Computed values

crystal, symmetry, system, functional, density of states within about 0.2 eV of the Fermi energy [states/eV per atom]
Ga3AlN3Sb, P3m1, on the lattice of Ga3AlN3As, PBE, 0.365
Ag3Sn4, Amm2, -, PBE, 0.389